Calculated properties

compound	system	theory	remark	result
adsorbed WF6 on bare W(110)	coverage 0.88 × 10¹⁴ cm⁻², molecular state	vdW-DF2	at best metastable, as a reacted form is lower in r2SCAN+rVV10	length of the shortest adsorbate-to-surface F-W bond 2.16 angstrom
HF adsorbed on bare tetragonal W2N(001), of the β-Mo2N type	coverage 0.68 per nm², intact	r2SCAN+rVV10	the surface is metastable, as it has a lower form; at best metastable, as a reacted form is lower in r2SCAN+rVV10	length of the shortest adsorbate-to-surface F-W bond 2.32 angstrom; largest change in F-H bond length on adsorption 0.048 angstrom